Calculated properties

Rb2CsI3 [P-3m1] by LDA -> energy of formation -1.85 eV/atom
ordered Ga0.5Al0.5P [P-4m2] by PBEsol -> energy of formation -0.49 eV/atom